Simulation summary

With r²SCAN, we obtain for cubic CaYIrPd in F-43m a plasma energy ħω_p of 1.93 eV, a vF,rms of 4.66 ×10⁵ m/s and a resistivity–mean free path product (ρλ) of 64.7 ×10⁻¹⁶ Ω m².